Task: estimate the r2SCAN ΔSCF on r2SCAN+rVV10 geometries result for a surface Ga atom (bonded to 5 O; 4.4 Å below the adsorbate-free surface's top heavy atom) beside intact adsorbed BCl3 on amorphous InGaZnO4 bearing 6.9 OH groups per square nanometer (coverage 0.86 per nm²) (remark: its lab check passed, but had no case like this; one small patch, and a learned potential made the glass; the surface is metastable, as it has a lower form; a bond of the surface opens).
Answer: binding energy offset of the gallium 2p3/2 photoemission peak from the substrate's own peak 0.21 eV, initial-state component of the Ga 2p3/2 binding energy shift with respect to the substrate line 0.07 eV and final-state contribution to the Ga 2p3/2 core-level shift relative to the substrate peak 0.14 eV